Computed values

Compound & System & Theory & Remark & Result \\
\hline
gaseous In(hmds) & name: (bis(trimethylsilyl)amido)indium & G0W0@ωB97X-D3(BJ)//ωB97X-D3(BJ) & - & negative of the energy of occupied level 1 relative to vacuum, counted from the highest, degenerate levels grouped 8.3 eV \\
reaction Ir(EtCp)(chd)* → Ir(EtCp)* + chd* on Ir(111) precovered with 5.0 O per nm² & 1.61 nm² cell, chd: 1,3-cyclohexadiene & harmonic transition-state theory on optB88-vdW//rev-vdW-DF2 & the same calculation in rev-vdW-DF2 missed its lab check on clean surfaces' barriers; an adsorbed state may be short-lived; the path may rise further; only an estimate, as no saddle converged; may be too fast, as any rise to the separated fragments isn't counted & log10 k$_{fwd}$ (s⁻¹) at 200 °C 11.3; log10 k$_{fwd}$ (s⁻¹) at 300 °C 11.3; log10 k$_{fwd}$ (s⁻¹) at 400 °C 11.3 \\
amorphous In-Ga-Zn-O (In:Ga:Zn = 5:1:6) & H atom (neighbours Zn at 1.58 Å (which has 3 O); nearest O at 2.62 and 2.66 Å) at interstitial H (charge -1; as H on metal; nearest metals Zn at 1.6 Å, In at 2.6 Å, Zn at 2.7 Å, Ga at 3.1 Å and Zn at 3.1 Å) & LAK on r2SCAN geometries & such values missed their lab check, which had only other elements; a learned potential made the glass; usually not the lowest form at this charge; includes a lasting rearrangement of the glass & C_Q(²H) 0.063 MHz; electric field gradient asymmetry parameter 0.14 \\
the gas-phase dissociative electron attachment e⁻ + GaMe3(thf) → GaMe3⁻ + THF & thf: tetrahydrofuran & PBE0-D3(BJ)//ωB97X-D3(BJ) & not checked against measurements & 0 K thermochemical limit for the reaction 0.69 eV \\
a regular Al-O bond near the interface of Al2O3 on Ge(001) & 0.9 Å into the amorphous Al2O3 from interface 1, the upper (001) face of Ge against Al2O3, total charge 0, reaction: Al-O + HF → Al-F + H-O & hybrid DFT (HSE06) & one path at one site in one model; the end is hardly a minimum; not checked against measurements & reaction energy 1.03 eV \\
(001) face of fluorinated anatase TiO$_{2}$ (terminal F: 4.7 per nm²) after 2.3 O per nm² were each replaced by 2 F atoms & 1.28 nm² supercell & r2SCAN+rVV10 & a rebuilt layer, which a real surface needn't reach & total number of ruptured back bonds in the cell 1 \\
pre-reaction complex of the gas-phase oxidative addition RhCl₃ + N₂H₄ → Rh(NH₂)₂Cl₃ & singlet & PW6B95-D3(BJ)//ωB97X-D3(BJ) & not checked against measurements; a ground state's spin is unsure & relative enthalpy at 298 K (vs. separated reactants) -175.4 kJ mol⁻¹ \\
amorphous ternary oxide containing indium and gallium in a mole ratio of 2 to 1 & In atom (with a share of the trapped electrons; neighbours O at 2.10, 2.29, 2.37 and 2.45 Å; H at 2.22 Å; nearest metal Ga at 2.71 Å; 1.76 Å from the defect) at an O vacancy with one H 2.8 Å away (charge -1; as H on metal; the missing O was bonded to 2 In and 2 Ga; the metals nearest to the vacant site are In at 1.8 Å, Ga at 1.9 Å, In at 2.2 Å, Ga at 2.5 Å and Ga at 3.6 Å) & DFT (r2SCAN) & not checked against measurements; a learned potential made the glass; metals trap two of the electrons, and in HSE06 such forms are almost never as stable as charge +1; includes a lasting rearrangement of the glass; without the cell's charged background, about 0.2 eV higher per unit of positive charge; with the core hole its sign may differ & initial-state In 1s core-level binding energy shift relative to the In average in the defect-free film 0.48 eV; change in the atom's initial-state In 1s binding energy on introducing the defect 0.93 eV \\
breaking of the silicon-silicon bond in Si(OH)$_{3}$-SiH$_{2}$SiH$_{3}$ (a molecular model of silicon) by HF under aqueous conditions & with 3 extra explicit water molecules and 1 M etchant, via an associative route & DLPNO-CCSD(T)/CBS//B3LYP-D4 plus ωB97M-V/SMD solvation & this method missed its lab check & Gibbs energy change ΔG for forming the prereaction complex from the separated reactants at 25 °C 22.6 kJ mol⁻¹; relative Gibbs energy of TS1 (Si-F formation, 25 °C, separated reactants taken as zero) 62.5 kJ mol⁻¹; ΔG of the first intermediate (adduct) vs. separated reactants at 25 °C 43.2 kJ mol⁻¹; Gibbs free energy of TS2 (Si–Si bond cleavage) relative to the separated reactants at 25 °C 75.2 kJ mol⁻¹; relative free energy of the bond-cleaved second intermediate bearing a new group on its center (25 °C, sum of isolated reactants set to zero) 54.9 kJ mol⁻¹; ΔG(TS3, 2 H transfers) vs. separated reactants at 25 °C 59.2 kJ mol⁻¹ \\
non-crystalline GeSe$_{2}$ & reaction Ge-Se + H2O → Ge-OH + H-Se of one molecule with one Ge-Se bond, at one 2.4 Å bond picked for a low product, with the attacked Ge bonded to 4 Se, and the leaving Se to 1 Se and 1 Ge at an angle of 108° to the bond, with the molecule beside it, before it reacts & r2SCAN+rVV10 & a learned potential made the glass & r(Ge_attacked–Se_leaving) 2.41 angstrom; r(Ge_attacked–O_molecule) 5.30 angstrom; distance d(O–H) between the molecule's O and the H being transferred 0.98 angstrom; distance between the leaving-group selenium and the transferring hydrogen 4.99 angstrom \\
reaction HiPr-amd* → iPr-amd* + H* on Al/Cu-terminated η2-CuAl(001) (axes b < c < a) & HiPr-amd: N,N'-diisopropylacetamidine, iPr-amd: N,N'-diisopropylacetamidinate & harmonic transition-state theory on RPBE//rev-vdW-DF2 & the barrier may be far too high, as the path may not begin at the reactant's lowest pose & log10 k$_{fwd}$ (s⁻¹) at 200 °C 5.7; log10 k$_{fwd}$ (s⁻¹) at 300 °C 7.2; log10 k$_{fwd}$ (s⁻¹) at 400 °C 8.3; log₁₀(k_−1/s⁻¹), reverse step, per site with θ = 1 for each reacting adsorbate, T = 300 °C -0.4; log10 of the reactive sticking probability at 300 °C -11.9 \\
Pt(111) (clean surface) & B atom (in BCl2; bonded to 2 Cl, and to 2 Pt of the surface) of the adsorbed product of the step BCl3 → BCl2* + Cl*, adsorbed at an areal density of 0.94/nm² & r2SCAN on r2SCAN+rVV10 geometries & the program warned about the relaxation's electronic state; the product may have lower forms & Q$_{Bader}$ of B (ground state) 1.44 e; Q$_{Bader}$ of B (final state, incl. core-hole charge) 0.20 e; adsorbate Bader electron gain in the core-hole state (overstates charge transfer) 1.38 \\
Fe/Au(100) (single adatom) & - & DFT-PBEsol & the same calculation in r2SCAN+rVV10 missed its lab check on barriers & E$_{a}$ for hopping along the fast-diffusion direction 1.176 eV; barrier for replacement of a surface-layer atom by the adatom (exchange process) 0.291 eV \\
amorphous In-Ga-Zn-O (In:Ga:Zn = 1:2:1) & Ga atom (bonded to 4 O; 2.73 Å from the defect) at interstitial H (charge +1; as a hydroxyl; nearest metals Ga at 2.4 Å, Zn at 2.6 Å, Ga at 2.7 Å, Ga at 3.3 Å and In at 3.4 Å) & HSE06 on r2SCAN geometries & such values missed their lab check; a learned potential made the glass & ⁷¹Ga quadrupolar coupling constant C_Q 9.5 MHz \\
H_i near the a-Al$_{2}$O$_{3}$/a-SiO$_{2}$ interface & depth of 2.6 Å in amorphous Al$_{2}$O$_{3}$ from interface 1, 1 O neighbor(s) in charge state +1, 2 Al neighbor(s) in charge state -1 & hybrid DFT (HSE06) & one site in one model; shallow levels aren't counted; its depth differs with its charge & energetically favored charge state with the Fermi level at the top of the valence band of amorphous Al$_{2}$O$_{3}$ 1 e; defect charge state with the Fermi level at the conduction band edge of amorphous Al$_{2}$O$_{3}$ -1 e \\
substitutionally Nb-doped MgZnO$_{2}$ (Pmc21, 12.5% of Mg sites, 2.6×10²¹ cm⁻³) & ordered-alloy model without spin-orbit coupling, periodic arrangement of neutral dopant atoms, undoped bulk r2SCAN cell dimensions & TASK on r2SCAN geometries & not checked against measurements & cell volume times rms matrix element of the dopant potential between conduction states separated by 0.96 Å⁻¹ and lying 1.88 eV from the band edge 29 eV Å³ \\
diffusion of the interstitial N along the (101) twin boundary in C54 TiSi2 & with a the shortest axis and c the longest & DFT (r2SCAN) & not checked against measurements & energy of the defect at the boundary minus that of the same defect in bulk TiSi$_{2}$ -0.47 eV \\
Mg at the Rh(111)/bilayer graphene coincidence interface & solute substituted into the most highly compressed Rh site, one per 0.81 nm², 13:16 surface cells matched, rotation angle 13.9°, graphene strains -1.6% and -1.6% & r2SCAN+rVV10 & not checked against measurements; an idealized interface, with no sites tried inside the graphene & segregation energy from substitutional solution in bulk rhodium (negative when the solute is bound) -0.33 eV \\
reaction of adsorbed cyclo[CCHCH$_{2}$CHCHCHCHCH] with adsorbed O to adsorbed cyclo[CCCH$_{2}$CHCHCHCHCH] and OH on Rh(100) & - & harmonic transition-state theory on optB88-vdW//rev-vdW-DF2 & the same calculation in rev-vdW-DF2 missed its lab check on barriers & 200 °C forward rate constant per site at unit coverages, log10(k/s⁻¹) 1.4; 300 °C forward rate constant per site at unit coverages, log10(k/s⁻¹) 3.3; 400 °C forward rate constant per site at unit coverages, log10(k/s⁻¹) 4.7; log₁₀(k_−1/s⁻¹), reverse step, per site with θ = 1 for each reacting adsorbate, T = 300 °C 2.1 \\
reaction H2* → 2 H* on Si-terminated TaSi2(10-12) precovered with 15.7 H per nm² & supercell area of 1.53 nm² & harmonic transition-state theory on rev-vdW-DF2 & this method missed its lab check on clean surfaces' barriers; the surface itself rearranges; the layer rearranges into a lower form than its reference; the layer has a lower arrangement that the search missed; counts from the reactant's rearranged layer; the search may have missed a lower arrangement of the layer; DFT didn't follow the whole path & log10 k$_{fwd}$ (s⁻¹) at 200 °C -1.6; log10 k$_{fwd}$ (s⁻¹) at 300 °C 0.4; log10 k$_{fwd}$ (s⁻¹) at 400 °C 1.7 \\
Si(110) with a monolayer of H (one on each outermost Si atom) & etch step (*Si)(*SiH)2SiF + H2O2(g) → (*Si)(*SiH)SiF(OH) + *SiH(OH) (H2O2 breaking the Si-Si chain bond), cell area 1.25 nm² & r2SCAN+rVV10 & its k-points omit Γ, so the gap may be too wide & HOMO level of the slab before the etch step (E$_{vac}$ = 0) -5.45 eV; E$_{LUMO}$ (slab, before reaction, vs. vacuum) -3.37 eV; top of the slab's occupied states relative to vacuum at the end of the step, with any evolved gas removed -5.22 eV; vacuum-aligned lowest unoccupied level of the product slab, free of gaseous products -3.16 eV \\
sapphire (alumina) & carbon-chlorine pair (C$_{\mathrm{O}}$–Cl$_{\mathrm{O}}$), ground-state structure at each charge state q & hybrid DFT (HSE06) & the supercell may bias an open shell's anisotropy; not checked against measurements & formation energy change ΔE$_{form}$ of the defect in charge state 0 for a -1.5% hydrostatic change in cell volume 425 meV; formation energy change ΔE$_{form}$ of the defect in charge state 0 for a +1.5% hydrostatic change in cell volume -419 meV; ΔE$_{form}$ (-2% biaxial strain, (001) plane, q = 0) 894 meV; ΔE$_{form}$ (+2% biaxial strain, (001) plane, q = 0) -886 meV; ΔE$_{form}$ (-1% strain, uniaxial stress ∥ [100], q = 0, most stable orientation) 143 meV; ΔE$_{form}$ (+1% strain, uniaxial stress ∥ [100], q = 0, most stable orientation) -169 meV \\
interstitial hydrogen in amorphous indium silicon oxide (In:Si = 5:1) & average over samples & DD-PBE0 & a learned potential made the glass; not checked against measurements & (+1/-1) transition level below the conduction band minimum (most stable site for each charge state, hydride only for charge -1) -0.62 eV \\
Al_Si defect near the polar-face SiO$_{2}$/4H-SiC interface & SiO$_{2}$ on Si-face 4H-SiC(0001), interface 1, 5.9 Å deep in the 4H-SiC, site with 4 C neighbours & HISS & one site in one model; the same calculation in HSE06 missed its lab check & thermodynamic transition level ε(0/-1) relative to the 4H-SiC valence band maximum 0.77 eV \\